First-principles data

| Formula | Symmetry | Theory | Bulk modulus K [GPa] |
|---|---|---|---|
| ordered Rb<sub>0.5</sub>Cs<sub>0.5</sub>ZnAs | P-3m1, trigonal | DFT-PBEsol | 34 |